First-principles data

Crystal	Symmetry	Functional	Wavelength (dip in reflectance) [nm]	Reflectance (dip in reflectance) [%]
B2 VTc	-	DFT (r2SCAN)	670	55
ScPtZn4	P6/mmm	DFT (r2SCAN)	400	39